Simulation summary

Task: estimate the optB88-vdW result for the point defect Hᵢ× in Na₅Cl₄Br (No. 166) (30-atom cell).
Answer: net spin moment of the cell 1 μB and largest spin moment on one atom 0.307 μB

Task: estimate the DFT (PBEsol) result for PdCo (No. 187).
Answer: volume 13 Å³/atom